Task: estimate the DFT (r2SCAN) result for Hf₃ZrO₈ (hafnium zirconium oxide) (Amm2).
Answer: longest distance from Hf to its first shell of neighbours 2.055 Å

Task: estimate the DFT-PBE result for HfZrO₄ (hafnium zirconium oxide) (Cmmm).
Answer: longest distance from Hf to its first shell of neighbours 2.100 Å